Calculated properties

1. Mg2Cu3O5 (space group I-4m2), at 12 gigapascals: GGA-PBE magnetic moment per atom 0.27 μB/atom
2. Co2AgAu (space group P-6m2): r2SCAN meta-GGA magnetic moment per atom 0.95 μB/atom
3. Sr2HfRuO6 (space group C2/m), +4.5% equibiaxial strain in (001): HSE06 hybrid DFT magnetic moment per atom 0.20 μB/atom
4. GdZnTl (space group P63/mmc): r2SCAN meta-GGA magnetic moment per atom 2.50 μB/atom
5. Co2Ge (space group Pnma): SCAN magnetic moment per atom 0.54 μB/atom
6. AgCo (space group R-3m), fixed RhCo cell: vdW-DF2 magnetic moment per atom 0.79 μB/atom
7. MoAg6 (space group Fm-3m): GGA-PBEsol (remark: doubtful) magnetic moment per atom 0.58 μB/atom
8. LiMgCr3O7 (space group P21/m): PBE+U magnetic moment per atom 0.58 μB/atom
9. Hf2VN3 (space group P21/m): HSE06 hybrid DFT magnetic moment per atom 0.35 μB/atom
10. VNCl (space group Cmmm), at 4 gigapascals: HSE06 hybrid DFT magnetic moment per atom 0.19 μB/atom
11. Fe3Ni3AlSb (space group Amm2), +1.5% equibiaxial strain in (001): GGA-PBE magnetic moment per atom 0.82 μB/atom
12. PrPt4In (space group F-43m), +1% equibiaxial strain in (001): GGA-PBEsol magnetic moment per atom 0.33 μB/atom
13. La2MoN2O2 (space group P-6m2), at 5 GPa: revPBE (remark: doubtful) magnetic moment per atom 0.16 μB/atom
14. GdCo3B2 (space group P6/mmm), under uniaxial strain of -1.5% in the [0001] direction: r2SCAN meta-GGA magnetic moment per atom 1.33 μB/atom [measured: unstrained GdCo3B2 (P6/mmm): saturation moment per atom 1.07 μB]
15. CrVO3 (space group R32), +2% biaxial strain in the (0001) plane: PBE0 magnetic moment per atom 0.00 μB/atom
16. In2NiF4 (space group I4/mmm): r2SCAN meta-GGA (remark: not the ground state) magnetic moment per atom 0.29 μB/atom